{"compound": "MgO", "space_group": "Fm-3m", "system": "(001) surface, 6.3 Å film", "method": "PW91", "conduction band minimum below the vacuum level [eV]": 1.82, "expt.": "MgO (Fm-3m): electron affinity 1.2 eV"}
{"compound": "Pt2Rb3CsCl12", "space_group": "P-4m2, no. 115", "method": "r2SCAN meta-GGA", "average volume per atom [Å^3/atom]": 28.4}
{"compound": "CaMg7O2F12", "space_group": "Pm", "method": "GGA-PBEsol", "ΔE_f [eV atom⁻¹]": -3.40}
{"compound": "Sr2GaTaO6", "space_group": "I4/m", "method": "GGA-PBEsol", "low-frequency dielectric constant": 27.1, "expt.": "Sr(Ga0.5Ta0.5)O3 (alloy, cubic perovskite, Pm-3m): static permittivity 27 (ceramic, at 1 MHz)"}
{"compound": "face-centered cubic Rh(001) slab", "system": "17.2 Å film", "method": "GGA-PBE", "density of states within about 0.2 eV of the Fermi energy [states/eV per atom]": 1.487}
{"compound": "Sc2CSe", "space_group": "R3m", "system": "neutral C vacancy, 28-atom cell, from the pure elements", "method": "PW91", "remark": "doubtful: it includes the strain energy of another functional's geometry", "defect formation enthalpy ΔH_f [eV]": 0.79}
{"compound": "KCs2TeH", "space_group": "P4/mmm, no. 123", "method": "PBE+D3(BJ)", "average volume per atom [Å^3/atom]": 37.8}
{"compound": "HfWO4", "space_group": "Pc", "method": "MACE-MPA-0 (machine-learned potential)", "average volume per atom [Å^3/atom]": 11.7}
{"compound": "rocksalt PbSe(001) slab", "system": "9.2 Å film", "method": "r2SCAN meta-GGA", "conduction band minimum below the vacuum level [eV]": 3.55, "expt.": "PbSe (Fm-3m): electron affinity 4.2 eV"}
{"compound": "alpha-SnO", "space_group": "P4/nmm", "system": "sheet, 4 layers", "method": "rev-vdW-DF2", "cleavage energy E_cl [J/m2]": 0.42}
{"compound": "Al2CuRu(110) slab", "space_group": "P4/mmm, no. 123", "system": "6.4 Å film", "method": "GGA-PBEsol", "density of states within about 0.2 eV of the Fermi energy [states/eV per atom]": 0.442}
{"compound": "ZrHf3C2N2", "space_group": "I4/mmm, no. 139", "method": "r2SCAN meta-GGA", "density of states within about 0.4 eV of the Fermi energy [states/eV per atom]": 0.219}
{"compound": "Cd2SSe(11-20) slab", "space_group": "R-3m, no. 166", "system": "6.0 Å film", "method": "DFT-LDA", "remark": "doubtful: it includes the strain energy of another functional's geometry", "surface energy [J/m2]": 0.98}
{"compound": "LaBa3As2", "space_group": "Immm, no. 71", "method": "GGA-PBEsol", "density of states within about 0.2 eV of the Fermi energy [states/eV per atom]": 0.839}
{"compound": "beta-MgCl2", "space_group": "P-3m1, no. 164", "method": "r2SCAN+D3(BJ)", "bulk modulus K [GPa]": 25}
{"compound": "In6CuAg(110) slab", "space_group": "C2/m, no. 12", "system": "3.9 Å film", "method": "GGA-PBEsol", "surface energy [J/m2]": 0.59}